Crystal	Symmetry	Method	Remark	Result
ZrAs8O18	C2/c	DFT (r2SCAN)	-	average Bader volume of Zr 9.8 Å^3; average Bader volume of As 12.0 Å^3; average Bader volume of O 14.7 Å^3
Mg8Pt	I4/mmm	DFT (r2SCAN)	-	electronic density of states at the Fermi level N(EF) 0.32 per eV per atom
Ba12PdAu6	R-3	DFT (r2SCAN)	-	mean net atomic charge of Ba from Bader analysis 1.04 e; mean net atomic charge of Pd from Bader analysis -1.76 e; mean net atomic charge of Au from Bader analysis -1.79 e
CaTmAgTe3	P21/m	hybrid DFT (HSE06)	4f levels left out	computed min. direct gap 1.30 eV; bandgap calculated with spin–orbit coupling (SOC) 1.03 eV; computed spin-orbit-corrected direct band-gap energy 1.19 eV